DFT results

Calculations on HgCdSeTe (#160) (same cell size and shape as HgZnSeTe) with PBE yield an average nearest-neighbor distance of 2.646 angstrom and a ⟨d⟩ from the Cd site to its 4 NNs of 2.702 angstrom. With PBEsol, we obtain for a two-dimensional crystal of indium(II) sulfide (InS) (strained -1.5% along both in-plane axes) an average nearest-neighbor distance of 2.504 angstrom, a thickness excluding van der Waals radii of 5.221 angstrom, a shortest In–neighbor distance in the first coordination shell of 2.504 angstrom and a maximum first-shell In–neighbour separation r_max of 2.774 angstrom. With PBEsol, we obtain for CrMoN₂ (chromium molybdenum nitride) (#123) (same cell size and shape as CrNbN₂) an average nearest-neighbor distance of 2.110 angstrom and a ⟨d⟩ from the Mo site to its 6 NNs of 2.129 angstrom. Calculations on Y₂Se₂HI (#25) ((010) in-plane biaxial strain of +3%, no out-of-plane cell relaxation) with PBEsol yield an average nearest-neighbor distance of 2.559 angstrom, a shortest I–neighbor distance in the first coordination shell of 2.999 angstrom and a maximum first-shell I–neighbour separation r_max of 2.999 angstrom. With r2SCAN, we obtain for Na2Sb4O11 (R-3c) (+2% biaxial strain in the (10-10) plane, other dimensions held) an average nearest-neighbor distance of 2.050 angstrom, a shortest Sb–neighbor distance in the first coordination shell of 1.983 angstrom and a maximum first-shell Sb–neighbour separation r_max of 2.068 angstrom. Calculations on Ir₂Si (iridium silicide) (#194) (same cell size and shape as Pt₂Si) with PBE yield an average nearest-neighbor distance of 2.516 angstrom and a mean distance between the Ir site and its first-shell neighbors of 2.789 angstrom. With PBE, we obtain for Rb2S3 (Cmc21) (on the lattice of Cs2S3) an average nearest-neighbor distance of 2.611 angstrom and a mean distance between the Rb site and its first-shell neighbors of 3.626 angstrom. With PBEsol, we obtain for CuGaW2O8 (P2) (+1.5% shear strain between [001] and [010]) an average nearest-neighbor distance of 1.889 angstrom, a shortest Cu–neighbor distance in the first coordination shell of 2.035 angstrom and a maximum first-shell Cu–neighbour separation r_max of 2.201 angstrom. With PBE, we obtain for W₂TeO₉ (#65) (-3.6% [100] uniaxial strain, lateral dimensions fixed) an average nearest-neighbor distance of 1.894 angstrom, a shortest Te–neighbor distance in the first coordination shell of 1.907 angstrom and a maximum first-shell Te–neighbour separation r_max of 1.913 angstrom. With PBE, we obtain for a two-dimensional crystal of NiZnPCl an average nearest-neighbor distance of 2.278 angstrom, a thickness excluding van der Waals radii of 3.154 angstrom, a unit cell dimension a of 3.926 angstrom and a ⟨d⟩ from the Ni site to its 4 NNs of 2.336 angstrom. With PBE, we obtain for HfZr2TiSi8 (Cm) (+2.25% shear strain between [001] and [010]) an average nearest-neighbor distance of 2.536 angstrom, a shortest Zr–neighbor distance in the first coordination shell of 2.681 angstrom and a maximum first-shell Zr–neighbour separation r_max of 3.020 angstrom. Calculations on vanadium(IV) oxide (VO₂) (#88) (same cell size and shape as NbO₂) with PBE yield an average nearest-neighbor distance of 1.802 angstrom and a ⟨d⟩ from the V site to its 6 NNs of 2.060 angstrom.